DFT results

* Zn4SSeTe2 (space group Pmm2): Stillinger-Weber (force field) elastic Debye temperature θD 285.0 K
* BaSrZrTiO6 (space group F-43m, No. 216): DFT (PBEsol) elastic Debye temperature θD 585.0 K
* CsRbCd2Br6 (space group Fm-3m, No. 225): AM05 elastic Debye temperature θD 167.0 K
* B4N3P (space group Cm): PET-OMat-S (machine-learned potential) elastic Debye temperature θD 1426 K
* ScIn2Ga3N6 (space group Cm): DFT (PBE) elastic Debye temperature θD 468.0 K
* LaThIr6B4 (space group P6/mmm): DFT (PBEsol) elastic Debye temperature θD 379.6 K
* SiGe3 (space group P-4m2, No. 115): DFT (PBE) elastic Debye temperature θD 393.6 K
* Te5Se3 (space group I4/mmm): PET-OMat-S (machine-learned potential) elastic Debye temperature θD 159.9 K
* SnSiO4 (space group P21): DFT (PBEsol) elastic Debye temperature θD 336.1 K
* Cd3HgZn4Se8 (space group R3m, No. 160): Stillinger-Weber (force field) elastic Debye temperature θD 247.4 K
* InGaSc2O6 (space group Cm, No. 8): DFT (PBEsol) elastic Debye temperature θD 443.4 K
* CdInAlO4 (space group R3m, No. 160): DFT (PBE) elastic Debye temperature θD 365.7 K